crystal, system, functional, remark, r_min at 1000 eV [Å], r_min at 3000 eV [Å]
free pair of neutral manganese and niobium atoms, "energies in the center-of-mass system, collision at zero impact parameter, lowest state found", scalar-relativistic LDA, not checked against measurements, 0.588, 0.4083